Computed values

At the r²SCAN+rVV10 level, Ag2PbCdCl6 (R-3, #148) shows a shortest Cd–Cl bond length of 2.63 Å, a shortest Ag–Cl bond length of 2.66 Å and a shortest Pb–Cl bond length of 2.88 Å.

According to r2SCAN, SrPdO2 (Cmme, #67) has a shortest Pd–O bond length of 2.02 Å and a shortest Sr–O bond length of 2.56 Å.

According to r2SCAN, Na3Li4Sn2 (P-3m1, #164) has a shortest Na–Li bond length of 2.76 Å and a shortest Li–Sn bond length of 2.90 Å.

According to r2SCAN, La2Pd4Ga3Si (P-4m2) has a shortest Pd–Ga bond length of 2.51 Å, a shortest Pd–Si bond length of 2.51 Å and a shortest La–Ga bond length of 3.29 Å.

At the r2SCAN level, Zr5CuBi3 (P63/mcm, #193) shows a shortest Zr–Cu bond length of 2.70 Å, a d_NN(Zr–Zr) of 2.95 Å and a shortest Zr–Bi bond length of 2.99 Å.

According to r2SCAN, Ba3Ga3Ge2 (Cmcm) has a d_NN(Ga–Ga) of 2.43 Å, a shortest Ga–Ge bond length of 2.57 Å and a shortest Ba–Ge bond length of 3.39 Å.

At the r2SCAN level, Ta3Cr3C (Fd-3m, #227) shows a shortest Ta–C bond length of 2.17 Å and a d_NN(Cr–Cr) of 2.45 Å.

At the r2SCAN level, Mg4Rh (I4/m) shows a shortest Mg–Rh bond length of 2.68 Å.